First-principles data

L10 MnGa (P4/mmm), at 600 K
functional: DFT (r2SCAN)
frequency at 50% cumulative lattice thermal conductivity: 128 cm⁻¹
frequency at 90% cumulative lattice thermal conductivity: 192 cm⁻¹

21R-SiC, 600 K
functional: DFT (r2SCAN)
frequency at 50% cumulative lattice thermal conductivity: 200 cm⁻¹
frequency at 90% cumulative lattice thermal conductivity: 395 cm⁻¹

Rb2CaEuSb2 (P-4m2), 300 K
functional: r²SCAN+rVV10
frequency at 50% cumulative lattice thermal conductivity: 24 cm⁻¹
frequency at 90% cumulative lattice thermal conductivity: 77 cm⁻¹

Y2MoO5 (Pnma), 300 K
functional: r²SCAN+U
frequency at 50% cumulative lattice thermal conductivity: 81 cm⁻¹
frequency at 90% cumulative lattice thermal conductivity: 186 cm⁻¹

Mn2FeWO6 (P1), at 300 K
functional: r²SCAN+U
frequency at 50% cumulative lattice thermal conductivity: 48 cm⁻¹
frequency at 90% cumulative lattice thermal conductivity: 160 cm⁻¹

Ti6Ge5 (Ibam), 600 K
functional: DFT (r2SCAN)
frequency at 50% cumulative lattice thermal conductivity: 77 cm⁻¹
frequency at 90% cumulative lattice thermal conductivity: 203 cm⁻¹

Ba3MgTa2O9 (P-3m1), 300 K
functional: DFT (r2SCAN)
frequency at 50% cumulative lattice thermal conductivity: 70 cm⁻¹
frequency at 90% cumulative lattice thermal conductivity: 299 cm⁻¹

βII-Li2ZnSiO4, 300 K
functional: DFT (r2SCAN)
frequency at 50% cumulative lattice thermal conductivity: 70 cm⁻¹
frequency at 90% cumulative lattice thermal conductivity: 156 cm⁻¹

BiS2 (C2/m), 300 K
functional: r²SCAN+rVV10
frequency at 50% cumulative lattice thermal conductivity: 30 cm⁻¹
frequency at 90% cumulative lattice thermal conductivity: 104 cm⁻¹

P-phase Cu2MoS4, 300 K
functional: r²SCAN+rVV10
frequency at 50% cumulative lattice thermal conductivity: 53 cm⁻¹
frequency at 90% cumulative lattice thermal conductivity: 127 cm⁻¹

YAsTe (Pnma), 600 K
functional: r²SCAN+rVV10
frequency at 50% cumulative lattice thermal conductivity: 60 cm⁻¹
frequency at 90% cumulative lattice thermal conductivity: 125 cm⁻¹

MnGeSe3 (P2_1/m), 300 K
functional: r²SCAN+rVV10
frequency at 50% cumulative lattice thermal conductivity: 45 cm⁻¹
frequency at 90% cumulative lattice thermal conductivity: 95 cm⁻¹

NiCrF6 (R-3), 600 K
functional: r²SCAN+U
frequency at 50% cumulative lattice thermal conductivity: 72 cm⁻¹
frequency at 90% cumulative lattice thermal conductivity: 202 cm⁻¹

Cu2ZnSiSe2S2 (Fmm2), 600 K
functional: DFT (r2SCAN)
frequency at 50% cumulative lattice thermal conductivity: 36 cm⁻¹
frequency at 90% cumulative lattice thermal conductivity: 65 cm⁻¹

GeAs2O7 (P-1), at 300 K
functional: DFT (r2SCAN)
frequency at 50% cumulative lattice thermal conductivity: 62 cm⁻¹
frequency at 90% cumulative lattice thermal conductivity: 185 cm⁻¹

Ba2P2S6 (P2_1/c), 300 K
functional: r²SCAN+rVV10
frequency at 50% cumulative lattice thermal conductivity: 28 cm⁻¹
frequency at 90% cumulative lattice thermal conductivity: 66 cm⁻¹